DFT results

crystal; space group; case; functional; remark; A_iso(¹³C) [MHz]; ¹³C anisotropic hyperfine parameter b (A∥ = a + 2b) [MHz]; atomic spin population (Voronoi partitioning) [electrons]
cubic diamond (carbon); -; hafnium at a substitutional site (HfC), charge -1, spin 1/2, about D2d symmetry, nucleus: C with 4 C at 1.54 to 1.55 Å, 4.37 Å from the atom with the most spin, mean of 8 alike; DD-PBE0 on HSE06 geometries; -; 8.79; 0.44; 0.005
4H-SiC; P63mc; vanadium (V, which isn't a vacancy) on Si's site next to a vacancy of Si, 4H polytype, charge -2, spin 1/2, on the hexagonal site of Si and the quasi-cubic site of Si, about C1 symmetry, nucleus: C with 3 Si at 1.82 to 1.83 Å, with the most spin; DD-PBE0 on HSE06 geometries; the ground state is unsure; 105; 50.4; 0.567